Computed values

[r2SCAN+rVV10 shifted to the HSE06 gap] K6CaCl8 (Fm-3m): direct absorption edge (α = 10 μm⁻¹) = 7.41 eV, linear absorption coefficient (direct transitions, 589 nm) = 0.00 per μm, ideal solar cell efficiency η (thickness L = 0.5 μm, direct absorption) = 0.0 %
[r2SCAN+rVV10 shifted to the HSE06 gap] C8H16N6NiO4 (P21/c): long-wavelength index of refraction = 1.65, high-frequency relative permittivity = 2.72, optical constant n at 589 nm = 1.67, static electronic birefringence = 0.121, birefringence (λ = 589 nm) = 0.126, Abbe value = 48
[r2SCAN meta-GGA] Na2TiS3 (C2/m): electron effective mass mn* (density of states) = 7.3 m0, electron effective density of states (Nc) at 300 K = 4.9e+20 per cm³, spacing of the two lowest CBs = 0.01 eV, valence-band hole effective mass = 0.76 m0, mh* (DOS) = 1.2 m0, hole effective density of states (Nv) at 300 K = 3.2e+19 per cm³
[r2SCAN meta-GGA] Th6C3N2H (C2/m): reflectivity for light of wavelength 450 nm = 32 %, reflectivity for light of wavelength 550 nm = 33 %, reflectivity for light of wavelength 633 nm = 33 %, reflectivity for light of wavelength 650 nm = 34 %
[r2SCAN meta-GGA] CaNbF6 (C2/m): net magnetic moment μ = 0.12 μB/atom
[r2SCAN+rVV10 shifted to the HSE06 gap] KGdMgTe3 (Cmcm): refractive index along the a axis at 589 nm = 2.86, refractive index nb at 589 nm = 2.61, nc(589 nm) = 2.75
[r2SCAN meta-GGA] Ca4Ni3Ga (Pmm2): interband part of Im ε(ω) at a photon energy of 3 eV = 7.8, interband part of Im ε(ω) at a photon energy of 5 eV = 2.7
[r2SCAN meta-GGA] Zr4PtAu (P4/mcc): Zr 4d partial density of states at the Fermi level per eV per Zr atom = 1.11, Pt 5d partial density of states at the Fermi level per eV per Pt atom = 0.15, Au 5d partial density of states at the Fermi level per eV per Au atom = 0.10
[r2SCAN+rVV10] KZnGaBr4 (P21/m): hull distance = 69 meV atom⁻¹, atomization energy per atom = 2.79 eV atom⁻¹, ρ = 3.86 g/cm^3
[r2SCAN+rVV10] SrYSb (I4/mmm): incompressibility = 42 GPa
[r2SCAN meta-GGA] Sc2Mg5In (Amm2): reflectivity for light of wavelength 450 nm = 53 %, reflectivity for light of wavelength 550 nm = 59 %, reflectivity for light of wavelength 633 nm = 61 %, reflectivity for light of wavelength 650 nm = 61 %
[r2SCAN+rVV10] Hg2ZrS2 (P-3m1): occupation n_5d per Hg atom = 10, occupied Hg 5d band center relative to the valence band maximum = -5.39 eV, occupation n_4d per Zr atom = 2.7, occupation n_3p per S atom = 4.6, occupied S 3p band center relative to the valence band maximum = -3.30 eV